Compound & Symmetry & Case & Theory & Result \\
\hline
rock salt BaTe & - & - & AFQMC on cohesion (against r2SCAN) & auxiliary-field quantum Monte Carlo correction to the cohesive energy -0.04 eV atom⁻¹ \\
Zn3Te2Se & Cc & (010) surface & r2SCAN+rVV10 & surface energy σ 0.46 J m⁻² \\